Calculated properties

orthorhombic BN (boron nitride) (space group Fmm2, No. 42)
functional: rev-vdW-DF2
hole effective mass (harmonic mean over directions): 0.925 mₑ

Pt (platinum)
functional: DFT (PBEsol)
room-temperature resistivity: 8.3 μΩ-cm
lab value: resistivity 9.8 μΩ cm (annealed)